Computed values

According to LAK ΔSCF on r²SCAN geometries, an In atom (neighbours O at 2.13, 2.14, 2.18, 2.20, 2.20 and 2.26 Å; nearest metal Ga at 3.04 Å; 3.17 Å from the defect) at interstitial H (charge +1; as a hydroxyl; nearest metals Ga at 2.4 Å, In at 2.7 Å, Ga at 2.8 Å, In at 2.8 Å and In at 2.8 Å) in amorphous In-Ga-Zn oxide (In:Ga:Zn = 4:2:3) (remark: not checked against measurements; a learned potential made the glass; without the cell's charged background, about 0.2 eV higher per unit of positive charge) has an In 3d core-level binding energy shift relative to the In average in the defect-free film of -0.43 eV.

At the r²SCAN+rVV10 level, the reaction Si-CH3 + H2O → Si-OH + CH4 of one molecule with one Si-CH3 bond in amorphous Si40C44H60 (SiC:H, [H] = 42 at.%) (at one 1.85 Å bond picked for a low transition state, with the attacked Si bonded to 4 C, and the leaving C to 3 H and 1 Si at angles of 105°, 111° and 116° to the bond, in the product) (remark: the glass is a bond-switching model) shows a partial charge of the attacked silicon from Bader analysis of 2.90 e and a Bader charge on the O atom of the molecule of -1.45 e.

According to HSE06 on r²SCAN geometries, an O atom (bonded to 2 In and 1 Ga at 1.82 to 2.13 Å) in amorphous InGaZnO4 with a low mass density of 4.75 g cm⁻³ (defect-free, quenched sample 2) (remark: such values missed their lab check; a learned potential made the glass) has a ¹⁷O quadrupole coupling C_Q (eQV_zz/h) of 4.81 MHz.

According to transition-state theory on r²SCAN+rVV10, the reaction Si-N + HF → Si-F + H-N of one molecule with one Si-N bond in Si2N2O (amorphous) (at one 1.75 Å bond picked for a low transition state, with the attacked Si bonded to 4 N, and the leaving N to 3 Si at angles of 115° and 154° to the bond) (remark: not checked against measurements; a learned potential made the glass; the attacked bond doesn't fully break; no tunnelling or back reaction) has a decadic logarithm of the kinetic prefactor in s⁻¹ with the zero-point vibrational term at 900 °C of 12.4.

According to PBEsol ΔSCF on r²SCAN+rVV10 geometries, a surface Co atom (bonded to H and 7 Si, and to B of the adsorbate; 0.4 Å below the adsorbate-free surface's top heavy atom) beside reacted B2H6 (split into B2H5 (on Co and Si) and H (on Co)) on clean CoSi2(111) with the surface stacking sequence Si/Co/Si (coverage 0.91 per nm²) (remark: its lab check passed, but had no case like this; other products may be lower) has an EB(Co 2p3/2) − EB(substrate Co 2p3/2) of 0.04 eV.

According to RPBE//r²SCAN+rVV10, the etch step (*O)3Si(OH) + H2O(g) + H2O(g) → (*O)2Si(OH)2 + *OH + H2O(g) (H2O breaking the Si-O back bond, with a second H2O as the proton's relay) on a-SiO2 with 4.1 surface OH sites per nm² (at the Si that starts bonded to O at 1.60, O at 1.63, O at 1.64 and O at 1.64 Å, whose 1.64 Å bond breaks, 1.45 nm² cell) (remark: r2SCAN+rVV10 missed its lab check on barriers; a higher saddle may lie on the way; one patch of a glass that a learned potential made; one site of one small amorphous model; the surface is metastable, as it has a lower form) has an activation energy Ea with respect to the adsorbed reactant state of 1.62 eV, a TS energy relative to isolated reactants of 0.98 eV and a ΔE‡_rev (adsorbed products → TS) of 1.01 eV.

According to rev-vdW-DF2, *CH3NC(CH3)NCH2O → *CH3NC(CH3)NCHO + *H over Cu(111) (remark: this method missed its lab check) has an activation energy from the adsorbed reactant of 0.81 eV.

According to PBEsol, zinc blende GaN with Zn on 4.17% of the cation sites and O on 4.17% of the anion sites (stress-free, one quasi-random Ga46Zn2N46O2 cell) (remark: not checked against measurements) has an energy relative to the wurtzite phase of 11.1 meV per formula unit.

At the r²SCAN+rVV10 level, the etch step (*GeF)(*Si)2SiF + HF(g) → (*Si)2SiF2 + *GeHF (HF breaking the Si-Ge dimer bond) on fluorine-passivated Si0.5Ge0.5(100)-2×1 surface with a single F bonded to every dimer atom (at the Si that starts bonded to F at 1.60, Si at 2.35, Si at 2.36 and Ge at 2.47 Å, whose 2.47 Å bond breaks, 1.22 nm² cell) (remark: one random arrangement of the alloy) shows an interatomic distance between the newly bonded Si and F atoms in the product of 1.60 Å and an interatomic distance between the newly bonded Ge and H atoms in the product of 1.52 Å.

According to r²SCAN ΔSCF on r²SCAN+rVV10 geometries, a Co atom (bonded to 6 C, and to 2 Al and 2 Ru of the surface) of intact adsorbed CoCp2 on bare RuAl(110) (coverage 1.00 per nm²) (remark: not checked against measurements; partly dissociated, with a bond stretched by over 18%; at best metastable, as a reacted form is lower; less sure for a transition metal in a compound) has a core-level Co 2p3/2 binding-energy shift (relative to Co bonded to 7 C in gaseous CoCp(CO)2, after adding the adsorbate-free surface's work function) of -3.13 eV, an initial-state part of the Co 2p3/2 shift (relative to Co bonded to 7 C in gaseous CoCp(CO)2, after adding the adsorbate-free surface's work function) of -0.05 eV and a final-state (screening) part of the Co 2p3/2 shift (relative to Co bonded to 7 C in gaseous CoCp(CO)2, after adding the adsorbate-free surface's work function) of -3.08 eV.

According to optB88-vdW//r²SCAN+rVV10, the reaction [C5H9O2]* + HfCl4 → Cl* + [C5H9O2]HfCl3* at a full inhibitor layer of pivalic acid (bound by tBuCOOH → C5H9O2* + ½ H2; 3.8 per nm²), less one molecule per cell, on clean Ru(0001) (1.57 nm² cell) (remark: not checked against measurements; other bonds change too) has an energy of the adsorbed products relative to the separated reactants of -2.31 eV.

According to LAK on r²SCAN geometries, an O atom (bonded to 3 In; 2.56 Å from the defect) at an O vacancy holding one H (charge +1; as H on metal; the missing O was bonded to 4 In; nearest metals In at 2.0 Å, In at 2.1 Å, In at 2.4 Å, In at 2.4 Å and In at 3.7 Å) in amorphous In2O3 (remark: such values missed their lab check; a learned potential made the glass) has a ¹⁷O quadrupole coupling C_Q (eQV_zz/h) of 4.00 MHz.

At the HISS level, F on O's site in amorphous In-Ga-Zn oxide (In:Ga:Zn = 3:1:1) (at an O site originally bonded to Ga at 1.86 Å, Zn at 2.06 Å, In at 2.34 Å, In at 2.48 Å) (remark: a learned potential made the glass; not checked against measurements; one site in one model) shows a reaction energy ΔE for V_O (charge 0) + ½F2 → filled site (charge +1) with EF at the conduction band minimum (negative if favourable) of -5.45 eV and a reaction energy ΔE for V_O (charge +2) + ½F2 → filled site (charge +1) with EF at the conduction band minimum (negative if favourable) of -3.96 eV.

According to r²SCAN on r²SCAN+rVV10 geometries, an unsupported (100) nanosheet of 8 cation layers taken from cubic rock-salt MgO (Fm-3m) (2×2 cell, with 1 H2O taken up on each face per 35 Å² cell) (remark: not checked against measurements) has an energy relative to the bulk rock salt (Fm-3m) phase and free H2O at 0 K of 114.3 meV per cation.

At the B2GP-PLYP-D3(BJ)//ωB97X-D3(BJ) level, the breakup of a free S(OH) molecule into atomic sulfur and OH⁻ on electron capture (remark: not checked against measurements) shows a thermodynamic energy threshold E_thr at 0 K of 1.45 eV.

According to HSE06+D3(BJ)//r²SCAN+rVV10, a 6-atom Au cluster on hydroxylated α-Al2O3(0001), with 15.3 bridging OH per nm² (lowest form found, unreacted with the surface) (remark: the same calculation in r2SCAN+rVV10 missed its lab check; a larger cell may hold a lower, longer shape; the flat form isn't level) has an island binding energy per atom with respect to well-separated adatoms (> 0 if bound) of 1.42 eV, a binding energy per atom relative to free atoms (positive = bound) of 2.20 eV and a fragmentation energy into adsorbed clusters of 4 and 2 atoms of 1.24 eV.